Simulation summary

With r²SCAN+rVV10, we obtain for MoSeTe in Cm ((100) in-plane biaxial strain of -1.5%, no out-of-plane cell relaxation) a theoretical Eg^dir of 0.991 eV.